{"compound": "gallium(III) phosphide", "system": "Cd-vacancy pair (Cd_Ga–V_P), q = +1, S = 1/2, approximate Cs symmetry", "method": "PBEsol on HSE06 geometries", "remark": "this charge is never the stable one", "total spin population on the Cd atoms [electrons]": 0.12, "total spin population on the Ga atoms [electrons]": 0.59, "total spin population on the P atoms [electrons]": 0.29}